First-principles data

## FeCuCa₂O₃Se [P4/nmm]
DFT (r2SCAN) results
bulk elastic modulus: 97 GPa

## Al₄Co₈Sc₃Zr [Pm3̄m]
DFT (r2SCAN) results
bulk elastic modulus: 142 GPa

## PdPtZr₆ [I4/mmm]
EAM (force field) results
bulk elastic modulus: 119 GPa

## Sn₃In₂Ba₃ [Cmcm]
DFT-PBEsol results
bulk elastic modulus: 34 GPa